DFT results

According to r2SCANh, CuHoO2 (P2_1/c, No. 14) (remark: 4f levels left out) has a calculated least direct gap of 2.57 eV.

At the r2SCAN level, RhAcSi3 (Cmmm, No. 65) shows a formation energy of -0.6 eV/atom.

According to r2SCAN, Pt2W2C (P6_3/mmc, No. 194) has a formation energy of -0.2 eV/atom.

At the r2SCAN level, TiZrSrO5 (C2/c, No. 15) shows a magnetic moment of 0.0 μB/atom.

At the r2SCANh level, In7Cd15Cu8CaBS32 (P1, No. 1) shows a magnetic moment of 0.0 μB/atom.

According to r2SCAN+U, Eu2Mo3O12 (C2/c) has a shear modulus of 22 GPa and a Young's modulus of 60 GPa.

According to r2SCAN, a (21-30)-oriented surface of Ni3Mn2Si (P6_3/mmc, No. 194) has a surface energy of 2.3 J/m2.

At the r2SCAN+rVV10 level, CdMg4Te5 (P3m1, No. 156) shows a density of 4.18 g/cm³, an energy above competing phases of 1 meV/atom and a cohesive energy of 3.04 eV/atom.

According to r2SCAN, GdKSiO4 (Pnma, No. 62) has a bulk modulus of 103 GPa.

According to r2SCAN, Al3Nb2Ti13Sb9 (P6_3/mcm, No. 193) has a shear modulus of 72 GPa and a Young's modulus of 182 GPa.

According to HSE06, Zn2La2SbAsO2 (P4mm, No. 99) has a magnetic moment of 0.0 μB/atom.

At the HSE06 level, Ca9Si4O16(O2) (P21/c) shows a formation energy of -3.0 eV/atom.